{"formula": "BaCa2As2", "sg": "P-3m1", "xc": "r2SCAN+rVV10", "rms displacement along one axis at 0 K (Ba) [Å]": 0.042, "rms displacement along one axis at 0 K (Ca) [Å]": 0.053, "rms displacement along one axis at 0 K (As) [Å]": 0.046}
{"formula": "Ba5Ta4O15", "sg": "P-3m1", "xc": "r2SCAN", "rms displacement along one axis at 0 K (Ba) [Å]": 0.036, "rms displacement along one axis at 0 K (Ta) [Å]": 0.027, "rms displacement along one axis at 0 K (O) [Å]": 0.058}
{"formula": "HoNi4P2", "sg": "P42/mnm", "xc": "r2SCAN", "rms displacement along one axis at 0 K (Ho) [Å]": 0.030, "rms displacement along one axis at 0 K (Ni) [Å]": 0.041, "rms displacement along one axis at 0 K (P) [Å]": 0.044}
{"formula": "HfCuSiAs", "sg": "P4/nmm", "xc": "r2SCAN", "rms displacement along one axis at 0 K (Hf) [Å]": 0.029, "rms displacement along one axis at 0 K (Cu) [Å]": 0.046, "rms displacement along one axis at 0 K (Si) [Å]": 0.047, "rms displacement along one axis at 0 K (As) [Å]": 0.037}
{"formula": "Th6Mg23", "sg": "Fm-3m", "xc": "r2SCAN", "rms displacement along one axis at 0 K (Th) [Å]": 0.037, "rms displacement along one axis at 0 K (Mg) [Å]": 0.063}
{"formula": "Sr2ZnAsP", "sg": "Cmc21", "xc": "r2SCAN+rVV10", "rms displacement along one axis at 0 K (Sr) [Å]": 0.044, "rms displacement along one axis at 0 K (Zn) [Å]": 0.052, "rms displacement along one axis at 0 K (As) [Å]": 0.043, "rms displacement along one axis at 0 K (P) [Å]": 0.053}
{"formula": "SrCaTi2O6", "sg": "Pmc21", "xc": "r2SCAN", "rms displacement along one axis at 0 K (Sr) [Å]": 0.040, "rms displacement along one axis at 0 K (Ca) [Å]": 0.052, "rms displacement along one axis at 0 K (Ti) [Å]": 0.039, "rms displacement along one axis at 0 K (O) [Å]": 0.058}
{"formula": "Zn2Ge2As3P", "sg": "C2", "xc": "r2SCAN", "rms displacement along one axis at 0 K (Zn) [Å]": 0.047, "rms displacement along one axis at 0 K (Ge) [Å]": 0.040, "rms displacement along one axis at 0 K (As) [Å]": 0.040, "rms displacement along one axis at 0 K (P) [Å]": 0.048}
{"formula": "In3GaO6", "sg": "Ia-3", "xc": "r2SCAN", "rms displacement along one axis at 0 K (In) [Å]": 0.032, "rms displacement along one axis at 0 K (Ga) [Å]": 0.037, "rms displacement along one axis at 0 K (O) [Å]": 0.053}
{"formula": "Pb2Ge(SeO3)4", "sg": "P21/c", "xc": "r2SCAN", "rms displacement along one axis at 0 K (Pb) [Å]": 0.037, "rms displacement along one axis at 0 K (Ge) [Å]": 0.036, "rms displacement along one axis at 0 K (Se) [Å]": 0.039, "rms displacement along one axis at 0 K (O) [Å]": 0.062}
{"formula": "SrMo2O5(SeO3)2", "sg": "P-1", "xc": "r2SCAN+rVV10", "rms displacement along one axis at 0 K (Sr) [Å]": 0.043, "rms displacement along one axis at 0 K (Mo) [Å]": 0.035, "rms displacement along one axis at 0 K (Se) [Å]": 0.038, "rms displacement along one axis at 0 K (O) [Å]": 0.062}
{"formula": "Mn5Si3-type Zr5Si3", "sg": "P63/mcm", "xc": "r2SCAN", "rms displacement along one axis at 0 K (Zr) [Å]": 0.035, "rms displacement along one axis at 0 K (Si) [Å]": 0.048}
{"formula": "BiAlO3", "sg": "R-3", "xc": "r2SCAN+rVV10", "rms displacement along one axis at 0 K (Bi) [Å]": 0.031, "rms displacement along one axis at 0 K (Al) [Å]": 0.044, "rms displacement along one axis at 0 K (O) [Å]": 0.055}
{"formula": "Ag4HfTe4", "sg": "I-42m", "xc": "r2SCAN+rVV10", "rms displacement along one axis at 0 K (Ag) [Å]": 0.052, "rms displacement along one axis at 0 K (Hf) [Å]": 0.033, "rms displacement along one axis at 0 K (Te) [Å]": 0.043}
{"formula": "CsY(SeO3)2", "sg": "Pa-3", "xc": "r2SCAN", "rms displacement along one axis at 0 K (Cs) [Å]": 0.048, "rms displacement along one axis at 0 K (Y) [Å]": 0.038, "rms displacement along one axis at 0 K (Se) [Å]": 0.040, "rms displacement along one axis at 0 K (O) [Å]": 0.069}
{"formula": "NaSr3TaO6", "sg": "R-3c", "xc": "r2SCAN", "rms displacement along one axis at 0 K (Na) [Å]": 0.061, "rms displacement along one axis at 0 K (Sr) [Å]": 0.039, "rms displacement along one axis at 0 K (Ta) [Å]": 0.027, "rms displacement along one axis at 0 K (O) [Å]": 0.059}
{"formula": "SrV10O15", "sg": "Cmce", "xc": "r2SCAN+U", "rms displacement along one axis at 0 K (Sr) [Å]": 0.060, "rms displacement along one axis at 0 K (V) [Å]": 0.037, "rms displacement along one axis at 0 K (O) [Å]": 0.052}
{"formula": "Li8TaO6", "sg": "P-1", "xc": "r2SCAN", "rms displacement along one axis at 0 K (Li) [Å]": 0.081, "rms displacement along one axis at 0 K (Ta) [Å]": 0.028, "rms displacement along one axis at 0 K (O) [Å]": 0.056}
{"formula": "Mg3NiO4", "sg": "Pm-3m", "xc": "r2SCAN+U", "rms displacement along one axis at 0 K (Mg) [Å]": 0.047, "rms displacement along one axis at 0 K (Ni) [Å]": 0.037, "rms displacement along one axis at 0 K (O) [Å]": 0.051}
{"formula": "LaB3O6", "sg": "C2/c", "xc": "r2SCAN", "rms displacement along one axis at 0 K (La) [Å]": 0.032, "rms displacement along one axis at 0 K (B) [Å]": 0.051, "rms displacement along one axis at 0 K (O) [Å]": 0.057}
{"formula": "BaSr4O5", "sg": "C2/m", "xc": "r2SCAN", "rms displacement along one axis at 0 K (Ba) [Å]": 0.037, "rms displacement along one axis at 0 K (Sr) [Å]": 0.040, "rms displacement along one axis at 0 K (O) [Å]": 0.064}
{"formula": "C8H8Cl2N4Zn", "sg": "Ccce", "xc": "r2SCAN+rVV10", "rms displacement along one axis at 0 K (Zn) [Å]": 0.049, "rms displacement along one axis at 0 K (C) [Å]": 0.069, "rms displacement along one axis at 0 K (N) [Å]": 0.065, "rms displacement along one axis at 0 K (H) [Å]": 0.139, "rms displacement along one axis at 0 K (Cl) [Å]": 0.066}
{"formula": "RbUBr6", "sg": "R-3", "xc": "r2SCAN+rVV10", "rms displacement along one axis at 0 K (Rb) [Å]": 0.071, "rms displacement along one axis at 0 K (U) [Å]": 0.035, "rms displacement along one axis at 0 K (Br) [Å]": 0.057}
{"formula": "CsErZnSe3", "sg": "Cmcm", "xc": "r2SCAN+rVV10", "rms displacement along one axis at 0 K (Cs) [Å]": 0.049, "rms displacement along one axis at 0 K (Er) [Å]": 0.036, "rms displacement along one axis at 0 K (Zn) [Å]": 0.048, "rms displacement along one axis at 0 K (Se) [Å]": 0.043}
{"formula": "Ti4TaC5", "sg": "I4/m", "xc": "r2SCAN", "rms displacement along one axis at 0 K (Ti) [Å]": 0.036, "rms displacement along one axis at 0 K (Ta) [Å]": 0.025, "rms displacement along one axis at 0 K (C) [Å]": 0.050}
{"formula": "In4SbAs3", "sg": "P-43m", "xc": "r2SCAN+rVV10", "rms displacement along one axis at 0 K (In) [Å]": 0.043, "rms displacement along one axis at 0 K (Sb) [Å]": 0.039, "rms displacement along one axis at 0 K (As) [Å]": 0.043}
{"formula": "Ti7NbN8", "sg": "Fm-3m", "xc": "r2SCAN", "rms displacement along one axis at 0 K (Ti) [Å]": 0.040, "rms displacement along one axis at 0 K (Nb) [Å]": 0.033, "rms displacement along one axis at 0 K (N) [Å]": 0.049}
{"formula": "BaInCrF6", "sg": "P3m1", "xc": "r2SCAN+U", "rms displacement along one axis at 0 K (Ba) [Å]": 0.042, "rms displacement along one axis at 0 K (In) [Å]": 0.050, "rms displacement along one axis at 0 K (Cr) [Å]": 0.042, "rms displacement along one axis at 0 K (F) [Å]": 0.070}
{"formula": "Sr2BiNiO6", "sg": "I4/m", "xc": "r2SCAN+U", "rms displacement along one axis at 0 K (Sr) [Å]": 0.041, "rms displacement along one axis at 0 K (Bi) [Å]": 0.026, "rms displacement along one axis at 0 K (Ni) [Å]": 0.036, "rms displacement along one axis at 0 K (O) [Å]": 0.062}
{"formula": "Ca3P4", "sg": "Fdd2", "xc": "r2SCAN", "rms displacement along one axis at 0 K (Ca) [Å]": 0.052, "rms displacement along one axis at 0 K (P) [Å]": 0.053}
{"formula": "SrHfF6", "sg": "P21/c", "xc": "r2SCAN", "rms displacement along one axis at 0 K (Sr) [Å]": 0.043, "rms displacement along one axis at 0 K (Hf) [Å]": 0.033, "rms displacement along one axis at 0 K (F) [Å]": 0.071}
{"formula": "CrAsTe", "sg": "P213", "xc": "r2SCAN", "rms displacement along one axis at 0 K (Cr) [Å]": 0.042, "rms displacement along one axis at 0 K (As) [Å]": 0.040, "rms displacement along one axis at 0 K (Te) [Å]": 0.035}